With SevenNet-l3i5 (machine-learned potential), we obtain for Ba3LaO4 [I4/mmm] a lowest optical-branch frequency at the BZ center (negative for an imaginary mode) of -141.5 cm-1. Calculations on VCo5 [Cmmm] with MEAM (force field) yield a lowest optical-branch frequency at the BZ center (negative for an imaginary mode) of 155.3 cm-1.